Simulation summary

Pd₂ZrO₆ (P3̄1m) by r²SCAN → electron density of states mass 4.8 m_e, effective density of conduction states at 300 K 2.6e+20 per cm³, distance to the next conduction band 0.00 eV, hole mass 3.0 m_e, hole density of states mass 6.7 m_e, effective density of valence states at 300 K 4.3e+20 per cm³
NaNb10O18 (P21/c) by r²SCAN → electron density of states mass 0.75 m_e, effective density of conduction states at 300 K 1.6e+19 per cm³, distance to the next conduction band of its spin 0.18 eV, distance to the conduction bottom of the other spin 0.05 eV, hole mass 12 m_e, hole density of states mass 4.9 m_e
EuReH₉ (Cmcm) by r²SCAN → electron density of states mass 0.59 m_e, effective density of conduction states at 300 K 1.1e+19 per cm³, distance to the next conduction band of its spin 0.84 eV, distance to the conduction bottom of the other spin 0.35 eV, hole mass 21 m_e, hole density of states mass 10 m_e
AgGaSnSe₄ (I4̄) by r2SCAN+rVV10 → electron density of states mass 0.17 m_e, effective density of conduction states at 300 K 1.8e+18 per cm³, distance to the next conduction band 1.66 eV, hole mass 0.78 m_e, hole density of states mass 1.5 m_e, effective density of valence states at 300 K 4.7e+19 per cm³
C₈H₁₄N₂O₂ (P1̄) by r2SCAN+rVV10 → electron density of states mass 9.5 m_e, effective density of conduction states at 300 K 7.4e+20 per cm³, distance to the next conduction band 0.03 eV, hole mass 14 m_e, hole density of states mass 11 m_e, effective density of valence states at 300 K 8.8e+20 per cm³
C17H16Br2N2 (P21) by r2SCAN+rVV10 → electron density of states mass 2.8 m_e, effective density of conduction states at 300 K 1.2e+20 per cm³, distance to the next conduction band 0.00 eV, hole mass 9.4 m_e, hole density of states mass 8.4 m_e, effective density of valence states at 300 K 6.1e+20 per cm³
Mg₃Ti₂VN₆ (P1̄) by r²SCAN → electron density of states mass 3.8 m_e, effective density of conduction states at 300 K 1.9e+20 per cm³, distance to the next conduction band of its spin 0.06 eV, hole mass 1.8 m_e, hole density of states mass 5.6 m_e, effective density of valence states at 300 K 3.4e+20 per cm³
Rb₃(B₁₂H₁₂)I (R3̄m) by r²SCAN → electron density of states mass 0.42 m_e, effective density of conduction states at 300 K 7e+18 per cm³, distance to the next conduction band 0.66 eV, hole mass 2.7 m_e, hole density of states mass 9.6 m_e, effective density of valence states at 300 K 7.4e+20 per cm³
Bi2PdO4 (P4/ncc) by r²SCAN → electron density of states mass 1.1 m_e, effective density of conduction states at 300 K 3e+19 per cm³, distance to the next conduction band 0.00 eV, hole mass 1.1 m_e, hole density of states mass 7.2 m_e, effective density of valence states at 300 K 4.8e+20 per cm³
Hg₂NiF₈ (C2/m) by r2SCAN+U+rVV10 → electron density of states mass 6.1 m_e, effective density of conduction states at 300 K 3.7e+20 per cm³, distance to the next conduction band 0.16 eV, hole mass 2.3 m_e, hole density of states mass 10 m_e, effective density of valence states at 300 K 8.5e+20 per cm³
LiCeF5 (I41/a) by r²SCAN → electron density of states mass 41 m_e, effective density of conduction states at 300 K 6.5e+21 per cm³, distance to the next conduction band 0.00 eV, hole mass 18 m_e, hole density of states mass 20 m_e, effective density of valence states at 300 K 2.3e+21 per cm³
BaCO₃ (R3m) by r²SCAN → electron density of states mass 1.7 m_e, effective density of conduction states at 300 K 5.4e+19 per cm³, distance to the next conduction band 0.40 eV, hole mass 2.8 m_e, hole density of states mass 3.3 m_e, effective density of valence states at 300 K 1.5e+20 per cm³
Rb₂KErCl₆ (P2₁/c) by r2SCAN+rVV10 → electron density of states mass 2.6 m_e, effective density of conduction states at 300 K 1.1e+20 per cm³, distance to the next conduction band 0.00 eV, hole mass 23 m_e, hole density of states mass 20 m_e, effective density of valence states at 300 K 2.2e+21 per cm³
RbHg2InTe4 (I222) by r2SCAN+rVV10 → electron density of states mass 0.28 m_e, effective density of conduction states at 300 K 3.8e+18 per cm³, distance to the next conduction band 1.63 eV, hole mass 1.8 m_e, hole density of states mass 2.0 m_e, effective density of valence states at 300 K 7e+19 per cm³
Ba₂ZnHfTe₅ (Cmc2₁) by r2SCAN+rVV10 → electron density of states mass 0.80 m_e, effective density of conduction states at 300 K 1.8e+19 per cm³, distance to the next conduction band 0.12 eV, hole mass 0.86 m_e, hole density of states mass 1.0 m_e, effective density of valence states at 300 K 2.6e+19 per cm³
Ag₃(PO₄)₂ (P1) by r²SCAN → electron density of states mass 2.6 m_e, effective density of conduction states at 300 K 1e+20 per cm³, distance to the next conduction band of its spin 0.15 eV, hole mass 2.8 m_e, hole density of states mass 3.2 m_e, effective density of valence states at 300 K 1.5e+20 per cm³
RbLiSm₂S₄ (Cmcm) by r2SCAN+rVV10 → electron density of states mass 0.72 m_e, effective density of conduction states at 300 K 1.5e+19 per cm³, distance to the next conduction band 0.01 eV, hole mass 1.5 m_e, hole density of states mass 4.1 m_e, effective density of valence states at 300 K 2.1e+20 per cm³
Sr₆La₄Zn₃Ru₂O₂₀ (P1) by r²SCAN → electron density of states mass 6.9 m_e, effective density of conduction states at 300 K 4.6e+20 per cm³, distance to the next conduction band of its spin 0.01 eV, hole mass 1.4 m_e, hole density of states mass 2.7 m_e, effective density of valence states at 300 K 1.1e+20 per cm³
NaAgAlF₆ (P4₂nm) by r²SCAN → electron density of states mass 25 m_e, effective density of conduction states at 300 K 3.1e+21 per cm³, distance to the next conduction band of its spin 0.00 eV, hole density of states mass 35 m_e, effective density of valence states at 300 K 5.2e+21 per cm³, distance to the next valence band of its spin 0.00 eV
LaWBO6 (P21) by r²SCAN → electron density of states mass 4.6 m_e, effective density of conduction states at 300 K 2.5e+20 per cm³, distance to the next conduction band 0.01 eV, hole mass 3.6 m_e, hole density of states mass 6.3 m_e, effective density of valence states at 300 K 4e+20 per cm³
Rb2CuAs (Cmcm) by r2SCAN+rVV10 → electron density of states mass 0.57 m_e, effective density of conduction states at 300 K 1.1e+19 per cm³, distance to the next conduction band 0.02 eV, hole mass 3.2 m_e, hole density of states mass 2.9 m_e, effective density of valence states at 300 K 1.2e+20 per cm³
AuGa₅Te₈ (C2) by r2SCAN+rVV10 → electron density of states mass 0.17 m_e, effective density of conduction states at 300 K 1.7e+18 per cm³, distance to the next conduction band 0.80 eV, hole mass 0.50 m_e, hole density of states mass 0.87 m_e, effective density of valence states at 300 K 2e+19 per cm³
La2GaAlO6 (C2/m) by r²SCAN → electron density of states mass 0.73 m_e, effective density of conduction states at 300 K 1.6e+19 per cm³, distance to the next conduction band 0.46 eV, hole mass 1.7 m_e, hole density of states mass 4.0 m_e, effective density of valence states at 300 K 2e+20 per cm³
ZnTiSb(PO₄)₃ (R3c) by r²SCAN → electron density of states mass 39 m_e, effective density of conduction states at 300 K 6.2e+21 per cm³, distance to the next conduction band 0.00 eV, hole mass 3.5 m_e, hole density of states mass 3.8 m_e, effective density of valence states at 300 K 1.9e+20 per cm³